formula  system  functional  remark  lower-bound Δlog₁₀(uptake rate) at 150 °C (H-terminated SiGe minus SiO2)  lower-bound Δlog₁₀(uptake rate) at 250 °C (H-terminated SiGe minus SiO2)  log10 relative uptake rate on H-terminated SiGe vs. SiO2 at 150 °C (upper limit)  log10 relative uptake rate on H-terminated SiGe vs. SiO2 at 250 °C (upper limit)
Si0.5Ge0.5(100)-(2×1), with one H on each dimer atom versus amorphous SiO2 with 4.1 OH per nm²  initial uptake of tricarbonyl(trimethylenemethane)ruthenium after the inhibitor (dimethylamino)trimethylsilane (100 Pa; a full layer wherever it stays), precursor pressure at the surface 10 Pa  transition-state theory on r2SCAN+rVV10 (no better than guessing on published processes)  this method missed its lab check on sticking probabilities; first steps on ideal surfaces, not a film's selectivity; one patch of a glass that a learned potential made; the limits are for a further step that takes 1 s or no time; the reference surface relaxed to a lower form; the slab has a lower form; this approach missed its lab check on selectivity; uptake on H-terminated SiGe is rough; uptake on SiO2 is rough  16.2  13.3  19.8  18.2